DFT results

At the r2SCAN+D4 level, the (11-20) surface of CaIn2P2 (P63/mmc) (6.0 Å film) shows a vacuum work function of 4.3 eV.